Calculated properties

PBE run on orthorhombic CaAl₂HfO₆ in Imm2 finished: volume per atom = 10.2 A^3/atom
LAK run on trigonal TaMo₃N₄ in P3̄m1 finished: volume per atom = 10.5 A^3/atom